Calculated properties

crystal; symmetry; case; functional; energy relative to the unstrained cell [meV/atom]; mean in-plane stress, positive in tension [GPa]
hexagonal Zr3PdNiCuAl3; P-6, no. 174; -0.75% (11-20) biaxial strain; EAM (force field); 0.459; -0.574